According to r2SCAN meta-GGA, an In atom (with a share of the trapped electrons; neighbours O at 1.99, 2.20 and 2.21 Å; nearest metal Zn at 2.53 Å; 4.02 Å from the defect) at interstitial H (charge -1; as a hydroxyl; nearest metals Zn at 2.1 Å, Ga at 2.3 Å, Ga at 2.5 Å, In at 2.9 Å and In at 3.2 Å) in InGaZnO₄ (amorphous, quench rate = 270 K/ps) (remark: not checked against measurements; a learned potential made the glass; metals trap two of the electrons, and in HSE06 such forms are almost never as stable as charge +1; includes a lasting rearrangement of the glass; without the cell's charged background, about 0.2 eV higher per unit of positive charge; with the core hole its sign may differ) has an initial-state In 1s binding-energy shift (relative to its element's mean in the defect-free film) of 0.40 eV and an initial-state In 1s binding-energy shift (relative to the same atom without the defect) of 0.04 eV.